PbS2 (lead disulfide) (Pnnm) by optB88-vdW -> lowest optical phonon frequency at Γ (imaginary shown as negative) -28.31 cm⁻¹
WSc6O12 (R-3), shear strain of +3.6% between the [1-100] and [0001] directions by SevenNet-0 (machine-learned potential) -> lowest optical phonon frequency at Γ (imaginary shown as negative) 128.4 cm⁻¹
Ru2SrSi2 (I4/mmm) by HSE03 -> lowest optical phonon frequency at Γ (imaginary shown as negative) 123.1 cm⁻¹
Al3P2As (C222), at p = 1.5 GPa by PBEsol -> lowest optical phonon frequency at Γ (imaginary shown as negative) 97.54 cm⁻¹, orientation-averaged phonon thermal conductivity at 300 K 36.56 W m⁻¹ K⁻¹, directionally averaged lattice thermal conductivity at 300 K without isotope scattering 36.56 W m⁻¹ K⁻¹